## Pb2(C2O4)Cl2 [C2/m]
HSE06 hybrid DFT results
ion-clamped dielectric constant: 4.06
optical refractive index: 2.01
double refraction: 0.156
normal-incidence reflectance below the band gap: 0.113
electronic polarizability αe: 19.9 Å³ per formula unit

## SrLa2Se4 [I-42d]
r2SCAN and r2SCAN+rVV10 results
ion-clamped dielectric constant: 7.43
ionic dielectric constant: 11.2
optical refractive index: 2.73
double refraction: 0.014
normal-incidence reflectance below the band gap: 0.215
electronic polarizability αe: 30.9 Å³ per formula unit

## Ba₂BiInSe₅ [Cmc2₁]
r2SCAN and r2SCAN+rVV10 results
ion-clamped dielectric constant: 7.35
ionic dielectric constant: 15.2
optical refractive index: 2.71
double refraction: 0.257
normal-incidence reflectance below the band gap: 0.213
electronic polarizability αe: 44.3 Å³ per formula unit

## Sr₂LaSbO₆ [P2₁/c]
r2SCAN meta-GGA results
ion-clamped dielectric constant: 3.78
ionic dielectric constant: 14.0
optical refractive index: 1.94
double refraction: 0.017
normal-incidence reflectance below the band gap: 0.103
electronic polarizability αe: 17.3 Å³ per formula unit

## KLaGeSe₄ [P2₁]
r2SCAN and r2SCAN+rVV10 results
ion-clamped dielectric constant: 5.34
ionic dielectric constant: 5.34
optical refractive index: 2.31
double refraction: 0.321
normal-incidence reflectance below the band gap: 0.157
electronic polarizability αe: 29.1 Å³ per formula unit

## Bi2Cu2O2TeS [P4mm]
r2SCAN meta-GGA results
ion-clamped dielectric constant: 13.2
ionic dielectric constant: 99.6
optical refractive index: 3.63
double refraction: 0.310
normal-incidence reflectance below the band gap: 0.323
electronic polarizability αe: 27.4 Å³ per formula unit

## BaCu₂HfS₄ [I222]
HSE06 hybrid DFT results
ion-clamped dielectric constant: 5.36
optical refractive index: 2.32
double refraction: 0.105
normal-incidence reflectance below the band gap: 0.158
electronic polarizability αe: 27.2 Å³ per formula unit

## La3CuGeS7 [P63]
r2SCAN meta-GGA results
ion-clamped dielectric constant: 6.71
ionic dielectric constant: 8.45
optical refractive index: 2.59
double refraction: 0.049
normal-incidence reflectance below the band gap: 0.196
electronic polarizability αe: 43.1 Å³ per formula unit

## ZnP2O6 [Cc]
HSE06 hybrid DFT results
ion-clamped dielectric constant: 2.41
optical refractive index: 1.55
double refraction: 0.006
normal-incidence reflectance below the band gap: 0.047
electronic polarizability αe: 9.12 Å³ per formula unit
measured: ZnP2O6 (amorphous): refractive index 1.526 (at 546.06 nm, melt-quenched glass)

## InGeS3 [P-31m]
HSE06 hybrid DFT results
ion-clamped dielectric constant: 6.26
optical refractive index: 2.50
double refraction: 0.510
normal-incidence reflectance below the band gap: 0.184
electronic polarizability αe: 17.1 Å³ per formula unit

## SiP₂O₇ [P6₃/m]
HSE06 hybrid DFT results
ion-clamped dielectric constant: 2.47
optical refractive index: 1.57
double refraction: 0.001
normal-incidence reflectance below the band gap: 0.050
electronic polarizability αe: 9.12 Å³ per formula unit

## Ga₂TiO₅ [P2₁]
r2SCAN meta-GGA results
ion-clamped dielectric constant: 4.32
ionic dielectric constant: 14.0
optical refractive index: 2.08
double refraction: 0.023
normal-incidence reflectance below the band gap: 0.123
electronic polarizability αe: 11.1 Å³ per formula unit

## ZnNi₄O₅ [C2/m]
HSE06 hybrid DFT results
ion-clamped dielectric constant: 4.93
optical refractive index: 2.22
double refraction: 0.004
normal-incidence reflectance below the band gap: 0.144
electronic polarizability αe: 12.5 Å³ per formula unit

## pirquitasite (Ag₂ZnSnS₄) [I-4]
HSE06 hybrid DFT results
ion-clamped dielectric constant: 5.96
optical refractive index: 2.44
double refraction: 0.026
normal-incidence reflectance below the band gap: 0.176
electronic polarizability αe: 27.4 Å³ per formula unit

## LaGaO₃ [I4/mcm]
HSE06 hybrid DFT results
ion-clamped dielectric constant: 4.40
optical refractive index: 2.10
double refraction: 0.057
normal-incidence reflectance below the band gap: 0.126
electronic polarizability αe: 7.45 Å³ per formula unit

## InGeO3 [C2/c]
HSE06 hybrid DFT results
ion-clamped dielectric constant: 4.11
optical refractive index: 2.03
double refraction: 0.052
normal-incidence reflectance below the band gap: 0.115
electronic polarizability αe: 8.38 Å³ per formula unit

## Ca₃Te₂Se [Immm]
r2SCAN and r2SCAN+rVV10 results
ion-clamped dielectric constant: 5.69
ionic dielectric constant: 6.00
optical refractive index: 2.39
double refraction: 0.005
normal-incidence reflectance below the band gap: 0.167
electronic polarizability αe: 26.1 Å³ per formula unit

## CaGaNbO₅ [C2/c]
HSE06 hybrid DFT results
ion-clamped dielectric constant: 3.92
optical refractive index: 1.98
double refraction: 0.069
normal-incidence reflectance below the band gap: 0.108
electronic polarizability αe: 12.2 Å³ per formula unit

## uvarovite (Ca₃Cr₂Si₃O₁₂)
r2SCAN+U and HSE06 results
ion-clamped dielectric constant: 3.38
ionic dielectric constant: 5.40
optical refractive index: 1.84
double refraction: 0.000
normal-incidence reflectance below the band gap: 0.087
electronic polarizability αe: 22.9 Å³ per formula unit
measured: refractive index 1.87 (uvarovite, at 589 nm, natural gem)

## MnSn2SbO8 [Cmmm]
r2SCAN+U and PBEsol+U results
ion-clamped dielectric constant: 5.19
ionic dielectric constant: 7.61
optical refractive index: 2.28
double refraction: 0.144
normal-incidence reflectance below the band gap: 0.152
electronic polarizability αe: 19.2 Å³ per formula unit

## Na₂SnTeO₆ [P2₁/c]
r2SCAN meta-GGA results
ion-clamped dielectric constant: 3.86
ionic dielectric constant: 8.20
optical refractive index: 1.97
double refraction: 0.014
normal-incidence reflectance below the band gap: 0.106
electronic polarizability αe: 13.3 Å³ per formula unit

## Gd2O3 [R-3c]
r2SCAN and HSE06 results
ion-clamped dielectric constant: 3.88
ionic dielectric constant: 12.9
optical refractive index: 1.97
double refraction: 0.053
normal-incidence reflectance below the band gap: 0.107
electronic polarizability αe: 8.94 Å³ per formula unit
measured: Gd2O3 (Ia-3): electronic permittivity 4.41 (square of refractive index), refractive index 1.82 (at 5000 nm)

## KHAs₂O₆ [P2₁/c]
HSE06 hybrid DFT results
ion-clamped dielectric constant: 2.65
optical refractive index: 1.63
double refraction: 0.051
normal-incidence reflectance below the band gap: 0.057
electronic polarizability αe: 11.4 Å³ per formula unit

## Cs₃TiF₇ [P4/mbm]
r2SCAN meta-GGA results
ion-clamped dielectric constant: 2.33
ionic dielectric constant: 7.83
optical refractive index: 1.53
double refraction: 0.015
normal-incidence reflectance below the band gap: 0.043
electronic polarizability αe: 16.3 Å³ per formula unit

## YbI₂ [P-3m1]
r2SCAN and r2SCAN+rVV10 results
ion-clamped dielectric constant: 4.64
ionic dielectric constant: 1.91
optical refractive index: 2.15
double refraction: 0.314
normal-incidence reflectance below the band gap: 0.134
electronic polarizability αe: 15.3 Å³ per formula unit

## celsian-type BaAl₂Ge₂O₈
r2SCAN meta-GGA results
ion-clamped dielectric constant: 2.69
ionic dielectric constant: 4.86
optical refractive index: 1.64
double refraction: 0.016
normal-incidence reflectance below the band gap: 0.059
electronic polarizability αe: 17.0 Å³ per formula unit

## BaV₆O₁₁ [Cmcm]
r2SCAN+U and HSE06 results
ion-clamped dielectric constant: 6.57
ionic dielectric constant: 14.4
optical refractive index: 2.56
double refraction: 0.345
normal-incidence reflectance below the band gap: 0.192
electronic polarizability αe: 30.4 Å³ per formula unit

## Y3BiO7 [P-1]
r2SCAN meta-GGA results
ion-clamped dielectric constant: 4.46
ionic dielectric constant: 13.1
optical refractive index: 2.11
double refraction: 0.066
normal-incidence reflectance below the band gap: 0.128
electronic polarizability αe: 19.5 Å³ per formula unit

## Rb₂WSe₄ [Pnma]
HSE06 hybrid DFT results
ion-clamped dielectric constant: 4.55
optical refractive index: 2.13
double refraction: 0.090
normal-incidence reflectance below the band gap: 0.131
electronic polarizability αe: 29.8 Å³ per formula unit

## Ba₂VO₃(PO₄) [Cm]
HSE06 hybrid DFT results
ion-clamped dielectric constant: 2.88
optical refractive index: 1.70
double refraction: 0.023
normal-incidence reflectance below the band gap: 0.067
electronic polarizability αe: 17.7 Å³ per formula unit

## CsAg₃Se₂ [C2/m]
r2SCAN and r2SCAN+rVV10 results
ion-clamped dielectric constant: 7.36
optical refractive index: 2.71
double refraction: 0.325
normal-incidence reflectance below the band gap: 0.213
electronic polarizability αe: 24.9 Å³ per formula unit
highest infrared-active longitudinal optical mode frequency: 178 cm⁻¹

## GaAl4P5 [Imm2]
r2SCAN meta-GGA results
ion-clamped dielectric constant: 7.71
ionic dielectric constant: 2.16
optical refractive index: 2.78
double refraction: 0.004
normal-incidence reflectance below the band gap: 0.221
electronic polarizability αe: 33.8 Å³ per formula unit